As4O2SeS3 (space group #8) was studied in DFT (LDA), where its me* equals 0.50 m_e.